Simulation summary

[revPBE] Na3AlF6 (P21/c): ion-clamped dielectric constant = 1.84
[PBE0] orthorhombic Ba2SiO4 (Pnma): E_form = -3.12 eV/atom; vs measured: formation enthalpy = -2284.9 kJ/mol (298 K)